Simulation summary

crystal; space group; case; observed; method; remark; result
monoclinic Cd₄HgSeTe₄(010) surface; Cm, monoclinic; 9.1 Å thick film; -; LDA; -; computed min. direct gap 1.053 eV
CdS; R3m; (11-20) surface, 10.3 Å film; CdS (phase not stated): ionisation energy = 7.26 eV (photothreshold); HSEsol; -; ionization energy 6.62 eV
cubic Sc₃Ga(111) surface; Pm3̄m, cubic; 10.0 Å thick film; -; WC; -; N(E) within ~0.2 eV of E_F 1.578 states/eV per atom
YFe2GeP; I4mm; (100) surface, 5.8 Å film; -; HSE06; -; magnetization M 1.09 μ_B/atom
rhombohedral Y₂Fe₃Al; R3̄m, rhombohedral; neutral Fe_{Al}, 24-atom supercell, elemental reference states; -; HSE06; doubtful: it includes the strain energy of another functional's geometry; defect formation energy 0.78 eV
tetragonal Rb₂TeO₂F₄; I4/m, tetragonal; -; -; r2SCAN; -; volume 19.2 Å³ per atom
orthorhombic CaAu₂Si₂; Fmmm, orthorhombic; -; -; r2SCAN; -; N(E) within ~0.4 eV of E_F 0.265 states/eV per atom
cubic FeRh₂In; Fm3̄m, cubic; -; -; rMS-RPBEl; -; magnetization M 1.08 μ_B/atom
A15 V₃Pd; -; As_{Pd}, 1 out of 8; -; vdW-DF3-opt2; -; N(E) within ~0.4 eV of E_F 1.208 states/eV per atom
trigonal TaPt₃Se₈; P3̄m1, trigonal; neutral V_{Se} (site 4 of 4), periodic cell with 36 atoms; -; r2SCAN+rVV10; doubtful: the cells may differ in a second way, such as a distortion that only some of them made, so their differences needn't come from the stated change; N(E) within ~0.4 eV of E_F 0.223 states/eV per atom
TiNb2Mo3; Cmm2; (010) surface, 9.0 Å film; -; r2SCAN; -; "average nearest-neighbor distance ⟨d_NN⟩ 2.690 Å; film thickness measured between the outermost atomic centers 6.867 Å; minimum interatomic distance 2.651 Å"
monoclinic Mg₂TaN₃; C2/m, monoclinic; -; -; optPBE-vdW; -; electron effective mass m* 0.41 m_0
rhombohedral LaAlO₃; -; Cd_{La}, 1 out of 8; undoped LaAlO3 (perovskite, R-3c): band gap = 5.6 eV; HSE06; -; "computed maximum gap around the Fermi energy 5.383 eV; computed highest occupied to lowest unoccupied eigenvalue gap 0.000 eV"
Pb5S4Se; I4/m; -; -; PET-MAD-S 1.6 (machine-learned potential); -; bulk modulus B_0 55 GPa
tetragonal LaNiO₂; P4/mmm, tetragonal; Sn_{Ni}, 1 out of 8; -; HISS; -; "net μ_spin per cell 2 Bohr magnetons; max. atomic spin moment m_s 1.334 Bohr magnetons"
trigonal Rh₂NiZn₃(101̄0) surface; P3̄m1, trigonal; 3.6 Å thick film; -; r2SCAN; -; vacuum work function 4.63 eV
CaFe2SiP; I4mm; (100) surface, 3.9 Å film; -; LDA+SOC; doubtful: it includes the strain energy of another functional's geometry; specific surface energy 2.16 J/m²
rhombohedral Ca₂IrB; R3m, rhombohedral; neutral V_{Ca} (site 2 of 2), periodic cell with 28 atoms; -; mBEEF; -; N(E) within ~0.4 eV of E_F 0.544 states/eV per atom
Mg2SeTe; P4/mmm; -; -; HSE06; -; computed band gap E_g 1.44 eV
BaMg₂Ge₂; -; thin film exposing the (100) face, ~9 Å thick, outermost Mg replaced by Al; -; vdW-DF3-opt2; -; N(E) within ~0.2 eV of E_F 0.465 states/eV per atom
tetragonal Hf₄CrN₄; I4/m, tetragonal; -; -; PBEsol; -; "N(E) within ~0.4 eV of E_F 0.308 states/eV per atom; spin polarization P close to the Fermi level -11.39 %; max. atomic spin moment m_s 0.281 Bohr magnetons"
WRu2Ga; P4/mmm; (110) surface, 6.3 Å film; -; HSE06; -; vacuum work function 4.85 eV
trigonal HgSb₂; P3̄m1, trigonal; -; -; optB88-vdW; -; N(E) within ~0.4 eV of E_F 0.346 states/eV per atom
Sr3Mg3Sn2O; P1; -; -; PBEsol; -; volume 25.6 Å³ per atom
tetragonal Cu₈Ge(100) surface; I4/mmm, tetragonal; 3.8 Å thick film; -; LDA; -; vacuum work function 4.56 eV
orthorhombic Ta₅Ru₆Ni(001) surface; Immm, orthorhombic; 12.8 Å thick film; -; r2SCAN; -; "average nearest-neighbor distance ⟨d_NN⟩ 2.602 Å; film thickness measured between the outermost atomic centers 11.10 Å; minimum interatomic distance 2.518 Å"
orthorhombic Mg₃ZrPt₂; Pmc2₁, orthorhombic; neutral V_{Mg} (next to 6 Mg, 4 Pt and 2 Zr), 24-atom supercell, elemental reference states; -; MACE-MPA-0 (machine-learned potential); -; defect formation energy 1.35 eV
trigonal HfSn₃S₃Se₅; P3m1, trigonal; neutral Sn_{Se} (site 3 of 5), 36-atom supercell, elemental reference states; -; PET-OMAD-S (machine-learned potential); doubtful: it includes the strain energy of another functional's geometry; defect formation energy 0.33 eV
monoclinic TlCu₃S₂; C2/m, monoclinic; -; formation enthalpy = -145.8 kJ/mol (298 K, EMF); PBEsol; -; formation enthalpy -0.24 eV/atom
rhombohedral Al₂PSb; R3m, rhombohedral; Bi_{Sb} (site 2 of 2), 1 out of 8; -; HSE06; -; "computed maximum gap around the Fermi energy 0.900 eV; computed highest occupied to lowest unoccupied eigenvalue gap 0.900 eV"
tetragonal TiPt₂Cu; P4/mmm, tetragonal; -; -; TM; doubtful: it includes the strain energy of another functional's geometry; formation enthalpy -0.67 eV/atom
Cu2ZnSiSTe3; Cm; Hg substituting for Zn, 1 in 4; -; optB88-vdW; doubtful: it includes the strain energy of another functional's geometry; substitution energy E_sub 0.89 eV